Computed values

WC predicts that Ag4Se3 (#166) has a N(E) within ~0.2 eV of E_F of 0.626 states/eV per atom.